DFT results

## c-boron nitride, N-on-B antisite defect, total spin moment of 0 μB in the 0 charge state and 1 μB in the -1 charge state
HISS + one-dimensional multiphonon theory with HSE06 coupling results
remark: a lower electronic state was found; such values missed their lab check badly, and real capture can be far faster
direct multiphonon capture cross-section at 300 K (electron capture at charge 0): 2e-18 cm²